Q: What does DFT (LDA) give for a SrGaAl(112̄0) slab (space group P6̄m2, #187) (6.6 Å thick film)?
A: The work function is 3.23 eV.

Task: estimate the r2SCAN+rVV10 result for the (10-10) surface of FePd (space group P63/mmc) (4.6 Å film).
Answer: work function 4.73 eV